Computed values

| formula | system | functional | remark | magnitude of the in-plane relative cation–anion displacement in the middle of the slab [Å] | out-of-plane polar displacement of cations relative to anions at the film centre (magnitude) [Å] |
|---|---|---|---|---|---|
| a free-standing (-101) film of 8 cation layers cut from monoclinic (P21/c) HfO2 | at +3% biaxial strain, bare | r2SCAN+rVV10 | not checked against measurements | 0.043 | 0.000 |
| slab model of the tetragonal ZrO₂ (112) surface (P42/nmc, free-standing, 8 cation layers) | indexed on a 3.6 × 3.6 × 5.2 Å cell, with 1 × (3 O replaced by 2 N) on each face per 37 Å² cell | r2SCAN+rVV10 | not checked against measurements; it may have no barrier to the lower form; only metastable | 0.011 | 0.026 |
| β-Ga₂O₃ film (C2/m phase, (010) orientation, free-standing, 7 cation layers) | indexed on a 12.2 × 3.0 × 5.8 Å cell, bare | r2SCAN+rVV10 | not checked against measurements; it may have no barrier to the lower form; only metastable | 0.034 | 0.027 |
| a free-standing (010) film of 6 cation layers cut from monoclinic (P21/c) Hf0.5Zr0.5O2 | Hf and Zr in alternate planes, in-plane lattice relaxed, with areas as cut, bare | r2SCAN+rVV10 | not checked against measurements | 0.042 | 0.005 |